BeY3PS4 (P-43m), -3% biaxial strain in the (001) plane by PBE => total energy per atom referenced to zero strain 13.52 meV atom⁻¹, mean in-plane stress σ∥ (positive = tensile) -3.182 GPa
SiO2 (C2/c), -0.8% biaxial strain in the (010) plane by Tersoff (force field) => total energy per atom referenced to zero strain 0.761 meV atom⁻¹, mean in-plane stress σ∥ (positive = tensile) -0.957 GPa
Y2Ni2SiTe (R3m), -1% (0001) biaxial strain by LDA => total energy per atom referenced to zero strain 2.027 meV atom⁻¹, mean in-plane stress σ∥ (positive = tensile) -1.683 GPa
Ge2Sb2Se2Te3 (Cm), +3% (001) biaxial strain by MACE-MPA-0 (machine-learned potential) => total energy per atom referenced to zero strain 11.43 meV atom⁻¹, mean in-plane stress σ∥ (positive = tensile) 1.862 GPa
zinc hexafluorostannate (Pm), -4.5% (100) biaxial strain by PBE => total energy per atom referenced to zero strain 20.88 meV atom⁻¹, mean in-plane stress σ∥ (positive = tensile) -4.728 GPa
RhIr3O8 (Cmmm), +2% biaxial strain in the (001) plane, other dimensions held by LDA (remark: doubtful) => total energy per atom referenced to zero strain 14.60 meV atom⁻¹
GaAlO3 (R3c), +2.4% uniaxial strain along [0001], other dimensions held by MACE-MPA-0 (machine-learned potential) => total energy per atom referenced to zero strain 5.909 meV atom⁻¹, σ (uniaxial, tension positive) 8.355 GPa
YbNi2SiGe (I4mm), +6.75% shear strain between [100] and [001] by PET-OMat-S (machine-learned potential) => total energy per atom referenced to zero strain 14.11 meV atom⁻¹, shear stress 4.351 GPa
cubic aluminum antimonide, uniaxial strain ε = -2% along [111] by PET-MAD-S 1.6 (machine-learned potential) => total energy per atom referenced to zero strain 2.782 meV atom⁻¹, σ (uniaxial, tension positive) -1.604 GPa
tantalum titanium vanadium carbide (Ta3TiVC5) (I4mm), uniaxial strain ε = +0.75% along [001] by MACE-MPA-0 (machine-learned potential) => total energy per atom referenced to zero strain 1.155 meV atom⁻¹, σ (uniaxial, tension positive) 4.591 GPa
demicheleite-(Cl) (BiSCl) (Pnma), +3% biaxial strain in the (001) plane by LDA => total energy per atom referenced to zero strain 7.021 meV atom⁻¹, mean in-plane stress σ∥ (positive = tensile) 1.510 GPa
Ge3Si5 (Pmm2), +1% (001) biaxial strain by PBEsol => total energy per atom referenced to zero strain 1.964 meV atom⁻¹, mean in-plane stress σ∥ (positive = tensile) 1.492 GPa
ZrTaW4N6 (P3m1), +0.5% biaxial strain in the (0001) plane by PBEsol (remark: doubtful) => total energy per atom referenced to zero strain 0.783 meV atom⁻¹
In2AsP (P3m1), -1% (0001) biaxial strain by GFN1-xTB (tight binding) => total energy per atom referenced to zero strain 1.842 meV atom⁻¹, mean in-plane stress σ∥ (positive = tensile) -1.094 GPa
scandium indium nitride (ScInN2) (R-3m), (0001) biaxial strain, ε∥ = +1.6%, ε⊥ = 0 by PBEsol => total energy per atom referenced to zero strain 9.082 meV atom⁻¹, mean in-plane stress σ∥ (positive = tensile) 7.405 GPa
cuprostibite (dicopper antimonide), +0.75% (001) biaxial strain by PET-OMAD-S (machine-learned potential) => total energy per atom referenced to zero strain 0.659 meV atom⁻¹, mean in-plane stress σ∥ (positive = tensile) 0.876 GPa
cotunnite (lead chloride), +3.6% (010) biaxial strain by PET-OMat-S (machine-learned potential) => total energy per atom referenced to zero strain 3.374 meV atom⁻¹, mean in-plane stress σ∥ (positive = tensile) 0.474 GPa
lithium tungstate (Fd-3m), +2.4% (001) biaxial strain by PBEsol => total energy per atom referenced to zero strain 3.087 meV atom⁻¹, mean in-plane stress σ∥ (positive = tensile) 2.098 GPa
ruthenium nickel germanide (RuNiGe4) (R-3m), ε = +2% along [11-20], all other strain components zero by PET-MAD-S 1.6 (machine-learned potential) => total energy per atom referenced to zero strain 2.619 meV atom⁻¹, σ (uniaxial, tension positive) 2.591 GPa
calcite-type indium borate, (10-10) biaxial strain, ε∥ = -4.5%, ε⊥ = 0 by PET-OMAD-S (machine-learned potential) => total energy per atom referenced to zero strain 53.43 meV atom⁻¹, mean in-plane stress σ∥ (positive = tensile) -20.11 GPa
BaSrTiZrO6 (F-43m), -1.6% biaxial strain in the (001) plane by rigid-ion Morse (force field) => total energy per atom referenced to zero strain 6.692 meV atom⁻¹, mean in-plane stress σ∥ (positive = tensile) -5.155 GPa
Re-Ru compound ReRu3 (P63/mmc), +1.5% (10-10) biaxial strain by PET-OMAD-S (machine-learned potential) => total energy per atom referenced to zero strain 11.68 meV atom⁻¹, mean in-plane stress σ∥ (positive = tensile) 8.875 GPa
Ni3In2Sb2 (C2/m), +3% biaxial strain in the (001) plane by PET-OMat-S (machine-learned potential) => total energy per atom referenced to zero strain 13.45 meV atom⁻¹, mean in-plane stress σ∥ (positive = tensile) 3.748 GPa
GeSi2O6 (C222), (100) biaxial strain, ε∥ = +2%, ε⊥ = 0 by PBEsol (remark: doubtful) => total energy per atom referenced to zero strain 8.520 meV atom⁻¹